First-principles data

The neutral V_W defect in WUB4 (space group No. 65) (24-atom supercell) was studied in DFT-PBEsol (remark: doubtful), where its net spin magnetisation per cell equals 1.768 Bohr magnetons.
Within LDA+U, the Sb_V defect in MnMoWV (space group No. 216) (substituted fraction x = 1/8) (remark: doubtful: the moment doesn't fit the electron count, so bands are partly filled on this k-mesh) is found to have a net spin magnetisation per cell of 11.23 Bohr magnetons and a maximum local spin moment of 3.546 Bohr magnetons.
The Mo_Ca defect in Ga4CaO7 (space group No. 15) (substituted fraction x = 1/4) was studied in r2SCAN+rVV10, where its net spin magnetisation per cell equals 3.96 Bohr magnetons and its maximum local spin moment equals 2.523 Bohr magnetons.
Within DFT-r2SCAN, the neutral V_Cl defect (site 2 of 7) in Bi2TlCl7 (space group No. 2) (40-atom supercell) is found to have a net spin magnetisation per cell of 1.003 Bohr magnetons and a maximum local spin moment of 0.412 Bohr magnetons.
The Cl_O defect (3-fold site) in ordered In0.5Ga0.5MnO3 (space group No. 146) (substituted fraction x = 1/24) was studied in DFT-PBEsol, where its net spin magnetisation per cell equals 33 Bohr magnetons and its maximum local spin moment equals 3.954 Bohr magnetons.
The neutral V_Zn defect (site 1 of 3) in ordered Mg0.4Zn0.6S0.8Se0.2 (space group No. 44) (30-atom supercell) was studied in SOGGA11 (remark: doubtful: the moment doesn't fit the electron count, so bands are partly filled on this k-mesh), where its net spin magnetisation per cell equals 0.742 Bohr magnetons and its maximum local spin moment equals 0.119 Bohr magnetons.
Within r2SCAN+D3(BJ), the neutral V_F defect in POF (space group No. 4) (36-atom supercell) is found to have a net spin magnetisation per cell of 1 Bohr magnetons and a maximum local spin moment of 0.205 Bohr magnetons.
Within DFT-PBEsol, the Ti_Cr defect in Al2GaCr (space group No. 139) (substituted fraction x = 1/8) (remark: doubtful) is found to have a net spin magnetisation per cell of 1.483 Bohr magnetons.
Within rSCAN, the Sb_S defect in ordered MgS0.2Se0.8 (space group No. 71) (substituted fraction x = 1/7) is found to have a net spin magnetisation per cell of 1 Bohr magnetons and a maximum local spin moment of 0.257 Bohr magnetons.
Within DFT (LDA), the neutral H_i defect in CuAsO4 (space group No. 82) (24-atom supercell) (remark: doubtful: the run may have ended in a false, metastable or unconverged electronic or spin state) is found to have a net spin magnetisation per cell of 0.000 Bohr magnetons and a maximum local spin moment of 0.000 Bohr magnetons.
Within DFT-HSE06, the Ni_Fe defect in PtFeSc2 (space group No. 225) (substituted fraction x = 1/8) (remark: doubtful) is found to have a net spin magnetisation per cell of 3.714 Bohr magnetons and a maximum local spin moment of 1.773 Bohr magnetons.
Within DFT-r2SCAN, the neutral Vac_Y defect (site 1 of 2) in VY2AsO8 (space group No. 119) (36-atom supercell) is found to have a net spin magnetisation per cell of 3.001 Bohr magnetons and a maximum local spin moment of 0.435 Bohr magnetons.
The Lu_Ba defect in orthorhombic perovskite TiBaO3 (25% Lu substitution) was studied in DFT (LDA) (remark: doubtful), where its net spin magnetisation per cell equals 0.002 Bohr magnetons and its maximum local spin moment equals 0.000 Bohr magnetons.
Rb substituting for Ba in Ba2ZnSi2O7 (space group C2/c) (12.5% Rb) was studied in DFT-r2SCAN, where its net spin magnetisation per cell equals 1 Bohr magnetons and its maximum local spin moment equals 0.110 Bohr magnetons.
Within vdW-DF2, the Cd_Al defect (13-fold site) in beta-Al9Mn3Si (substituted fraction x = 1/18) (remark: doubtful: the moment doesn't fit the electron count, so bands are partly filled on this k-mesh) is found to have a net spin magnetisation per cell of 5.412 Bohr magnetons and a maximum local spin moment of 1.275 Bohr magnetons.
P substituting for S (site 2 of 2) in Zr3S2Se4 (space group P3m1) (25% P) was studied in rVV10 (remark: doubtful), where its net spin magnetisation per cell equals 0.082 Bohr magnetons and its maximum local spin moment equals 0.029 Bohr magnetons.